First-principles data

Compound, Space group, Case, Theory, Result
Ni3PtAg5, Imm2, ferromagnetically ordered, DFT (PBEsol), lattice constant a 3.836 Å; lattice constant b 8.241 Å; lattice constant c 8.212 Å; density 11.65 g/cm³; mean distance to the nearest neighbour 2.575 Å
CoNi4Al5, P3m1, at 2 GPa, DFT (PBEsol), lattice constant a 2.696 Å; lattice constant c 19.56 Å; density 5.782 g/cm³; mean distance to the nearest neighbour 2.410 Å; shortest distance from Ni to its first shell of neighbours 2.392 Å; longest distance from Ni to its first shell of neighbours 2.696 Å